Simulation summary

r²SCAN gives W substituting for Sc (W(Sc)) (next to 2 As and 3 S) in Sc₈As₄S₃ (C2/m, #12) (1 out of 16) a mean density of states in a window of roughly ±0.4 eV centred on EF of 0.419 states/eV per atom.
HLE17 predicts that a neutral Mg antisite on the Pt site (Mg(Pt)) in MgPt₂Ga (P4/mmm, #123) (32-site supercell) has a mean density of states in a window of roughly ±0.4 eV centred on EF of 0.331 states/eV per atom.
r2SCAN+D3(BJ) gives a 2D slab of NbSe₅ (Cmcm, #63) (2-layer slab) (remark: doubtful) a WF of 4.4 eV.
PBEsol gives SrIn₂Ge₂O₈ (P-3, #147) an electron band mass of 0.38 mₑ.
PBEsol+D3(BJ) gives the (010) surface of MgCd2STe2 (Cm) (4.4 Å film) an IP of 5.8 eV.
PBEsol+DMFT gives Li substituting for Mg in Mg2Pd8Zn (Cmmm) (1 in 6) a maximum long-time d-shell magnetic moment in the paramagnetic phase of 0.070 μ_B and a largest equal-time local magnetic moment of any d shell of 0.558 μ_B.
HSE06 gives a neutral Zn vacancy (V(Zn)) (site 5 of 8) in ordered ZnS₀.₃₇₅Te₀.₆₂₅ (Pm, #6) (32-atom supercell, elemental reference states) (remark: doubtful: it includes the strain energy of another functional's geometry) an energy of formation of 2.9 eV.
HSE12s gives VCo₃ (Pm-3m, #221) a mean density of states in a window of roughly ±0.4 eV centred on EF of 0.373 states/eV per atom.